Computed values

| compound | case | functional | remark | TS energy vs. gas-phase reactant [eV] |
|---|---|---|---|---|
| Mo(C6H6)(CO)3* → Mo(C6H6)(CO)2* + CO* on Mo(110) precovered with 11.4 O atoms/nm² | 1.75 nm² cell | optB88-vdW//rev-vdW-DF2 | the same calculation in rev-vdW-DF2 missed its lab check on clean surfaces' barriers; the layer has a lower arrangement that the search missed; the layer rearranges into a higher form than its reference, and a lower one may exist | -1.37 |
| reaction Ru(C2H5)Cp(CO)2* → Ru(C2H4)Cp(CO)2* + H* on Ru(0001) precovered with 10.1 O per nm² | 1.59 nm² cell | RPBE//rev-vdW-DF2 | any barrier to entering the layer is left out; the top lies below the separated reactants or products | 0.87 |